Calculated properties

[transition-state theory on ωB97M-V//r²SCAN+rVV10] methylated amorphous SiO2 with 2.8 × 10¹⁴ Si-CH3/cm² and 1.4 × 10¹⁴ OH/cm² (SiOCH model), H2 adsorbed on a full inhibitor layer of bis(dimethylamino)dimethylsilane (bound by SiMe2(NMe2)2 + H* → SiC4H12N* + C2H7N; 0.7 per nm²), slab cell with a surface area of 1.45 nm² (remark: r2SCAN+rVV10 missed its lab check on layers' densities and losses; one patch of a glass that a learned potential made; the slab may have a lower form): base-10 logarithm of the rate constant for desorption of the intact molecule in s⁻¹ at 150 °C = 12.7, base-10 logarithm of the rate constant for desorption of the intact molecule in s⁻¹ at 250 °C = 12.6, base-10 logarithm of the rate constant for desorption of the intact molecule in s⁻¹ at 350 °C = 12.6, base-10 logarithm of the rate constant for desorption of the intact molecule in s⁻¹ at 450 °C = 12.5